Relaxed structures from a DFT study of an SnS-type monolayer of GeSe; at -4% biaxial strain

They can include metastable forms, forms that only their symmetry keeps from distorting, and reference structures, such as a clean host or a free molecule. Many lattices were held, and may come from another functional.

A free-standing sheet (2 Ge and 2 Se atoms), relaxed in r2SCAN+rVV10:
4
Lattice="4.4311 0 0 0 3.6214 0 0 0 17" pbc="T T F"
Se 1.231 0 6.868
Ge 2.641 1.811 7.941
Ge 4.409 0 9.059
Se 1.387 1.811 10.132

A free-standing sheet (2 Ge and 2 Se atoms), relaxed in r2SCAN:
4
Lattice="4.5628 0 0 0 3.6028 0 0 0 17" pbc="T T F"
Se 1.275 0 6.877
Ge 2.701 1.801 7.949
Ge 4.558 0 9.051
Se 1.421 1.801 10.123

A free-standing sheet (2 Ge and 2 Se atoms), relaxed in PBEsol:
4
Lattice="3.9078 0 0 0 3.7856 0 0 0 17" pbc="T T F"
Se 1.036 0 6.821
Ge 2.386 1.893 7.839
Ge 3.831 0 9.161
Se 1.274 1.893 10.179

A free-standing sheet (2 Ge and 2 Se atoms), relaxed in LDA:
4
Lattice="3.8648 0 0 0 3.7561 0 0 0 17" pbc="T T F"
Se 1.015 0 6.834
Ge 2.371 1.878 7.827
Ge 3.778 0 9.173
Se 1.269 1.878 10.166
